- bare TiN(100), reaction MoCl5 → MoCl4* + Cl* at a full inhibitor layer of 1-hexyne (bound by BuCCH → C6H9* + ½ H2; 5.6 per nm²), 1.78 nm² cell, gas at 10 Pa: transition-state theory on r2SCAN+rVV10 (remark: not checked against measurements; from a constrained structure, not a true saddle; the adsorbed precursor is ionized, so this holds only at about one per cell; the inhibitors move aside, over an unknown barrier; the rate leaves out the wait in a deeper state, so may be far too fast; the top may be a constrained point on the way into the layer; with estimated vibrations) Arrhenius activation energy referenced to the adsorbed state at 400 °C 0.86 eV, base-10 logarithm of the Arrhenius A factor for reaction from the adsorbed precursor state in s⁻¹ at 400 °C 12.2, log10 of the forward rate constant from the adsorbed state (s⁻¹) at 400 °C 5.7
- methylated amorphous SiO₂ with 2.8 Si-CH₃/nm² and 1.4 OH/nm² (model of SiOCH), reaction aniline → NHPh* + H* (by N-H scission, opening one of the surface's Si-O bonds), 1.45 nm² surface unit cell, gas-phase pressure of 10 Pa: transition-state theory on ωB97M-V//r2SCAN+rVV10 (remark: r2SCAN+rVV10 missed its lab check on sticking probabilities; one patch of a glass that a learned potential made; the slab may have a lower form) Arrhenius activation energy referenced to the adsorbed state at 250 °C 1.42 eV, log10 of the forward rate constant from the adsorbed state (s⁻¹) at 250 °C -1.5, base-10 logarithm of the reverse rate coefficient in s⁻¹ at 250 °C 2.1, log10 of the forward rate per site in s⁻¹ at 250 °C, ignoring the reverse reaction -6.3
- clean Mo(110) surface, reaction BuSH → SBu* + H* (by S-H scission; BuSH = butanethiol), 1.12 nm² surface unit cell, gas-phase pressure of 10 Pa: transition-state theory on r2SCAN+rVV10 (remark: this method missed its lab check on sticking probabilities) Arrhenius activation energy referenced to the adsorbed state at 250 °C 0.12 eV, base-10 logarithm of the Arrhenius A factor for reaction from the adsorbed precursor state in s⁻¹ at 250 °C 12.3, log10 of the forward rate constant from the adsorbed state (s⁻¹) at 250 °C 11.1, base-10 logarithm of the reverse rate coefficient in s⁻¹ at 250 °C -5.9, log10 of the fraction of impinging molecules that react at 250 °C 0.0
- bare Ru(0001), reaction [C2H3O2]* + AlMe2(OiPr) → Me* + [C2H3O2]AlMe(OiPr)* (AlMe2(OiPr) = isopropoxodimethylaluminium) at a full inhibitor layer of acetic acid (bound by AcOH → C2H3O2* + ½ H2; 7.6 per nm²), 1.57 nm² cell, gas at 10 Pa: transition-state theory on optB88-vdW//r2SCAN+rVV10 (remark: not checked against measurements; with estimated vibrations) Arrhenius activation energy referenced to the adsorbed state at 250 °C 1.89 eV, log10 of the forward rate constant from the adsorbed state (s⁻¹) at 250 °C -5.1, base-10 logarithm of the reverse rate coefficient in s⁻¹ at 250 °C -1.7, log10 of the forward rate per site in s⁻¹ at 250 °C, ignoring the reverse reaction -10.4
- amorphous TiO2 with 4.1 OH per nm², carrying the product of O-H* + Ru(PhEt)(Et-chd) → O-Ru(PhEt)(Et-chd·H)*, reaction Ru(PhEt)(Et-chd·H)* + H2 → Ru(Et-chd·H)(H2)* + PhEt (with the co-reactant's H-H bond parted), 1.46 nm² cell, gas at 10 Pa: transition-state theory on optB88-vdW//r2SCAN+rVV10 (remark: not checked against measurements; a lower path may exist; from a constrained structure, not a true saddle; one patch of a glass that a learned potential made; the precursor's own reaction is doubtful; with estimated vibrations) Arrhenius activation energy referenced to the adsorbed state at 250 °C 0.56 eV, log10 of the forward rate constant from the adsorbed state (s⁻¹) at 250 °C 6.2, log10 of the fraction of impinging molecules that react at 250 °C -7.7
- a-HfO₂ (6.7 OH/nm²), reaction O-H* + HfCp2Me2 → O-Hf(C5H5)2Me* + CH4 (HfCp2Me2 = bis(cyclopentadienyl)dimethylhafnium), 1.19 nm² surface unit cell, gas-phase pressure of 10 Pa: transition-state theory on optB88-vdW//r2SCAN+rVV10 (remark: r2SCAN+rVV10 missed its lab check on sticking probabilities; one patch of a glass that a learned potential made) Arrhenius activation energy referenced to the adsorbed state at 250 °C 0.81 eV, log10 of the forward rate constant from the adsorbed state (s⁻¹) at 250 °C 3.5, base-10 logarithm of the reverse rate coefficient in s⁻¹ at 250 °C -11.7, log10 of the fraction of impinging molecules that react at 250 °C -2.5
- clean Cu(111) surface, reaction Ru(tmm)(CO)3 → Ru(tmm)(CO)2* + CO* (Ru(tmm)(CO)3 = tricarbonyl(trimethylenemethane)ruthenium) at a full inhibitor layer of diethyl sulfide (bound by Et2S → C4H9S* + ½ H2; 2.7 per nm²), less one molecule per cell,, 1.48 nm² surface unit cell, gas-phase pressure of 10 Pa: transition-state theory on r2SCAN+rVV10 (remark: not checked against measurements; the inhibitors move aside, over an unknown barrier; with estimated vibrations) Arrhenius activation energy referenced to the adsorbed state at 250 °C 0.37 eV, base-10 logarithm of the Arrhenius A factor for reaction from the adsorbed precursor state in s⁻¹ at 250 °C 13.1, log10 of the forward rate constant from the adsorbed state (s⁻¹) at 250 °C 9.5, base-10 logarithm of the reverse rate coefficient in s⁻¹ at 250 °C 7.8, log10 of the forward rate per site in s⁻¹ at 250 °C, ignoring the reverse reaction 4.1
- amorphous Si3N4 with 4.3 NH2 and 4.3 NH per nm², reaction Ru(tmm)(CO)3 → Ru(tmm)(CO)2* + CO (Ru(tmm)(CO)3 = tricarbonyl(trimethylenemethane)ruthenium), 1.16 nm² cell, gas at 10 Pa: transition-state theory on r2SCAN+rVV10 (remark: this method missed its lab check on sticking probabilities; its edge-sharing tetrahedra may be unusually reactive; one patch of a glass that a learned potential made; the slab has a lower form) Arrhenius activation energy referenced to the adsorbed state at 250 °C 1.58 eV, base-10 logarithm of the Arrhenius A factor for reaction from the adsorbed precursor state in s⁻¹ at 250 °C 13.0, log10 of the forward rate constant from the adsorbed state (s⁻¹) at 250 °C -2.2, base-10 logarithm of the reverse rate coefficient in s⁻¹ at 250 °C 5.2, log10 of the fraction of impinging molecules that react at 250 °C -13.8